First-principles data

Compound	Space group	Functional	Bulk modulus [GPa]
monoclinic HfZr2Ti6CN2	#8	PET-OMat-S (machine-learned potential)	130